First-principles data

Calculations on a (110)-oriented FeCoNi₄ surface [#25] (4.0 Å thick film) with HISS (remark: doubtful) yield an E_vac − E_F of 4.2 eV.